DFT results

At the r2SCAN level, the recoil ejection of Si from the surface of α-cristobalite SiO2(101) with 4.9 single silanols per nm², then modified (OH replaced by Cl: 1.2 per nm²) (kick along the outward normal to the Si atom, which has 4 Si-O bonds to the surface and lies 2.77 Å below the highest atom, 1.63 nm² cell at 0 K) (remark: on a coarse k-mesh that may miss the band edges) shows a theoretical energy gap of the slab prior to the recoil event of 6.69 eV.
At the DD-PBE0 on HSE06 geometries level, a Ba–F defect pair (Ba_Hf–F_O) in monoclinic hafnium dioxide in P21/c, no. 14 (charge 0, spin 1/2, on the O site with 3 Hf at a mean 2.08 Å, about C1 symmetry, nucleus: O with 1 O at 2.04 Å and 4 Hf at 2.13 to 2.76 Å, with the most spin) (remark: this charge is never the stable one) shows a ¹⁷O hyperfine coupling (Axx + Ayy + Azz)/3 of -80.7 MHz, an anisotropic part b of the ¹⁷O hyperfine interaction (A∥ = a_iso + 2b) of -85.8 MHz, a CQ(¹⁷O) of -7.43 MHz and a N↑ − N↓ in the atom's Voronoi cell of 0.521 electrons.
According to r2SCAN ΔSCF on r2SCAN+rVV10 geometries, a Cl atom (bonded to Hf, and to La of the surface; one of 2 alike) of intact adsorbed HfCl4 on bare h-La2O3(0001) (coverage 0.83 per nm²) (remark: not checked against measurements) has a Cl 2p3/2 CLS in the initial-state approximation, relative to Cl bonded to Hf in isolated HfCl4 molecules of -1.57 eV.
According to r2SCAN-D4//ωB97X-D3(BJ), the gas-phase DEA channel PH2(NiPr2) + e⁻ → PH2⁻ + NiPr2 (remark: not checked against measurements) has a thermochemical threshold at 0 K of 1.26 eV.